Computed values

crystal	symmetry	theory	result
Tm<sub>15</sub>S<sub>22</sub>	C2/m	r²SCAN	d<sub>NN</sub>(Tm–S) 2.57 Å
Li<sub>2</sub>MnSiO<sub>4</sub> (lithium manganese orthosilicate)	Pmn2<sub>1</sub>	r2SCAN+U	effective hole mass parallel to a 18 m_0; m*<sub>h</sub>,∥c 19 m_0; hole effective mass along b 29 m_0